Simulation summary

InIrNb(10-10) slab in P-62m, No. 189, 13.3 Å thick layer by r²SCAN -> mean distance to the nearest neighbour 2.692 Å, distance between the film's outermost nuclei 11.87 Å, shortest distance between two atoms 2.543 Å